DFT results

amorphous SiO2 with 4.1 Si-CH3 per nm², (dimethylamino)trimethylsilane adsorbed, 1.45 nm² cell, gas at 10 Pa; transition-state theory on HSE06-D3(BJ)//r²SCAN+rVV10 (remark: not checked against measurements; one patch of a glass that a learned potential made; the slab may have a lower form); log10 of the equilibrium fractional coverage by the intact molecule, ignoring reactions (250 °C): -7.0
monoclinic ZrO$_{2}$(-111) with a bridging hydroxyl coverage of 4.5 OH/nm², reaction O-H* + SiH(NMe2)3 → O-SiH(NMe2)2* + HNMe2 (first ligand exchange), cell cross-section 1.33 nm² parallel to the surface; HSE06-D3(BJ)//r²SCAN+rVV10 (remark: r2SCAN+rVV10 missed its lab check on barriers; a more strongly bound state lies off this path); activation barrier (from the adsorbed state): 0.53 eV
splitting of chemisorbed MoOI$_{4}$ into adsorbed MoI$_{4}$ and an oxygen adatom on Si-terminated MoSi$_{2}$(112) with the tetragonal structure; rev-vdW-DF2 (remark: this method missed its lab check; the surface itself rearranges; an earlier saddle may be higher); activation barrier from the adsorbed reactant: 0.27 eV
amorphous InGaZnO_x (In/Ga/Zn molar ratio 1/3/2), O atom (bonded to 1 In, 1 Ga and 1 Zn; 3.08 Å from the defect) at an O vacancy holding one H (charge +1; as H on metal; the missing O was bonded to 1 In and 2 Ga; nearest metals Ga at 1.9 Å, Ga at 1.9 Å, In at 2.7 Å, Zn at 3.4 Å and In at 3.5 Å); r²SCAN (remark: not checked against measurements; a learned potential made the glass; without the cell's charged background, about 0.2 eV higher per unit of positive charge; with the core hole its sign may differ); initial-state O 1s binding-energy shift (relative to its element's mean in the defect-free film): 0.24 eV; initial-state O 1s binding-energy shift (relative to the same atom without the defect): 0.11 eV
Hf$_{2}$Si$_{2}$O$_{5}$N$_{2}$ in non-crystalline form, reaction Si-O + H2O → Si-OH + H-O of one molecule with one Si-O bond, for one 1.7 Å bond taken as typical, between an attacked Si with 3 O and 1 N nearest neighbours and a leaving O with 2 Si and 1 Hf at 121° and 127° to the bond; transition-state theory on r²SCAN+rVV10 (remark: not checked against measurements; a learned potential made the glass; other bonds change too; the search is unsure in glasses with a metal; includes the molecule's move from another atom, where it may react more easily; no tunnelling or back reaction); log10 of the rate constant in s⁻¹ (once the molecule is beside the bond, 400 °C): -1.5; log10 of the rate constant in s⁻¹ (once the molecule is beside the bond, 900 °C): 4.7
near-interfacial V_O in model 2 of an amorphous SiO$_{2}$/InGaZnO$_{4}$ bilayer, both layers amorphous, layer: amorphous SiO$_{2}$, distance from interface 1: 0.4 Å, bonded atoms: 2 In + 1 Si; HSE06 (remark: one site in one model; shallow levels aren't counted; includes a wider rearrangement of the stack); stable charge with the Fermi level at the VBM of amorphous InGaZnO4: 2 e; stable charge with the Fermi level at the CBM of amorphous InGaZnO4: 0.00 e
aqueous conversion of [SnF2(H2O)4]²⁺ (octahedral, singlet) to [SnF2(H2O)5]²⁺ (pentagonal bipyramidal, singlet), atom balance closed with H2O(liq); PBE0-D3(BJ)/SMD//B3LYP-D4 with no outer waters (remark: not checked against measurements); standard Gibbs energy change at 25 °C: 15.3 kJ/mol
5-atom Sb nucleus on a substrate-free MoS$_{2}$ monolayer with one S vacancy for every 16 top S sites, most stable three-dimensional or standing geometry; r²SCAN+rVV10; shortest Sb-Sb distance within the cluster: 2.83 Å; shortest distance to a surface Mo atom: 2.75 Å; net Bader charge on the cluster: 0.40 e; net Hirshfeld spin moment on the cluster: 0.5 μB; adhesion energy against the free cluster frozen in this shape (positive if bound): 2.65 eV